First-principles data

Bi on Zr's site in amorphous Ni50Zr50, mean over sites by PBEsol on r2SCAN geometries (remark: not checked against measurements; a learned potential made the glass; only 2 sites gave a value; sites were chosen for an easy hop of the host's atom) → Eb(solute–V_Zr), neighbouring pair, positive for attraction 0.12 eV, migration barrier into a neighboring Zr vacancy 0.20 eV
Zr-site In in amorphous Ni₅₀Zr₅₀, averaged over sites by PBEsol on r2SCAN geometries (remark: not checked against measurements; a learned potential made the glass; only 2 sites gave a value; sites were chosen for an easy hop of the host's atom) → Eb(solute–V_Zr), neighbouring pair, positive for attraction 0.01 eV, migration barrier into a neighboring Zr vacancy 0.25 eV
Zr-site Nb in amorphous Zr₄₁Si₁₁N₄₈, averaged over sites by RPBE on r2SCAN geometries (remark: not checked against measurements; a learned potential made the glass; sites were chosen for an easy hop of the host's atom) → Eb(solute–V_Zr), neighbouring pair, positive for attraction 0.00 eV
Zr-site Pt in amorphous ZrB₂, averaged over sites by PBEsol on r2SCAN geometries (remark: not checked against measurements; a learned potential made the glass; some hops differ from the host atom's; sites were chosen for an easy hop of the host's atom) → Eb(solute–V_Zr), neighbouring pair, positive for attraction 0.40 eV